Simulation summary

Compound; Symmetry; System; Method; Remark; Result
orthorhombic NiSi; Pnma, orthorhombic; unsupported 3.07-nm-thick nanosheet with (100) faces, made, 48 atomic layers thick, terminated on each side by Si 0.87 Å above the next Ni plane before relaxation, current in the [010] direction at 300 K; PBEsol on rescaled r²SCAN geometries; not checked against measurements; "ballistic conductance per width 20.0 G₀/nm; ballistic conductance per cross-sectional area 0.505 ×10¹⁵ S/m²; ratio to the bulk's ballistic conductance per area 0.875; ratio to the bulk's conductivity (at the same constant relaxation time) 0.621"
Mo on Se's site beside a vacancy of Se across the layer in free-standing monolayer 2H-MoSe2; -; -; hybrid DFT (HSE06); such values missed their lab check; "transition level above valence band (+1/0) 0.42 eV; transition level below conduction band (+1/0) 1.56 eV; transition level relative to the vacuum level (+1/0) -5.30 eV; transition level above valence band (0/-1) 1.50 eV; transition level below conduction band (0/-1) 0.48 eV; transition level relative to the vacuum level (0/-1) -4.23 eV"
otherwise H-passivated Si(001)-(2×1) surface; -; band of the antisymmetric As-H stretch of AsH2 bonded to Ge (one mode per cell) at the reacting site after the step AsH3(g) → AsH2* + H* (at the two atoms of one dimer (bare Ge and bare Ge)), simulation cell of 2.4 nm²; r²SCAN+rVV10; "not checked against measurements; this method's intensities are noisy on Si and Ge, and weak ones by twofold or more; the product may have lower forms"; infrared intensity (per cell, field normal to the surface) 4.5 km/mol
B at the coincidence interface of Ir(111) with β-Si3N4(0001); -; one solute atom per 1.60 nm², matched at 25:3 surface cells, rotated by 30°, Si3N4 strained by 3.2% and 3.2%; DFT (PBEsol); "not checked against measurements; an idealized interface, with no sites tried inside the Si3N4"; segregation energy from an interstitial site in bulk Ir (negative if bound) (most stable site) -2.57 eV